We ran DFT-HSE06 on the (11-20) surface of VTlF2 (R-3m) (9.8 Å film) and found that its WF is 2.74 eV.
We ran TM on the Pb7S3Se4 (110) surface (C2/m) (8.3 Å thick) (remark: doubtful: it includes the strain energy of another functional's geometry) and found that its surface energy per unit area is 0.47 J m-2.
We ran DFT-r2SCAN on a neutral native aluminum interstitial in Y2Ni3AlSi4 (P-4m2) (30-atom supercell, referenced to the pure elements) and found that its defect formation energy is 3.02 eV.
We ran DFT-HSE06 on a neutral Au vacancy in PtAu (P4/nmm) (36-atom cell) and found that its density of states N(E) averaged over approximately EF ± 0.4 eV is 0.586 states/eV per atom.
We ran PET-OMat-S (machine-learned potential) on a neutral zirconium-on-copper antisite in ZrRhCuSi2 (I-4m2) (25-atom supercell, referenced to the pure elements) and found that its defect formation energy is 0.64 eV.
When the Rh2Co5Ni (11-20) surface (R3m) (5.1 Å thick) is calculated with DFT-r2SCAN, the density of states N(E) averaged over approximately EF ± 0.2 eV is 0.873 states/eV per atom, the spin polarisation near the Fermi level is -59.69 % and the largest atomic spin magnetic moment is 2.139 Bohr magnetons.
We ran DFT-HSE06 on a (110) film of Bi3SbS6 (about 8 Å thick (on the ordered crystal's own axes), with Se for the outermost S) and found that its CBM depth below vacuum is 4.32 eV.
When NbWCo4 (F-43m) is calculated with DFT-HSE06, the theoretical bandgap is 0.00 eV.
We ran optPBE-vdW on a neutral vacant gold site (4-fold site) in Y2PdAu3Ga4 (P-4m2) (30-atom supercell, referenced to the pure elements) (remark: doubtful: it includes the strain energy of another functional's geometry) and found that its defect formation energy is 0.10 eV.
We ran DFT-r2SCAN on a gallium-for-manganese substitution in K6MnTe4 (P6_3mc) (1 in every 4 substituted) (remark: doubtful: the moment doesn't fit the electron count, so bands are partly filled on this k-mesh) and found that its total spin magnetic moment of the cell is 15.5 Bohr magnetons and its largest atomic spin magnetic moment is 4.523 Bohr magnetons.
We ran DFT-HSE06 on the NiCu (100) surface (Pnma) (10.5 Å thick) (remark: doubtful) and found that its net magnetization is 0.42 μ_B/atom.
We ran SCAN+rVV10 on a neutral vacant tellurium site (site 1 of 3) in PdTa2Te6 (C2/m) (27-atom supercell, referenced to the pure elements) (remark: doubtful: it includes the strain energy of another functional's geometry) and found that its defect formation energy is 2.66 eV.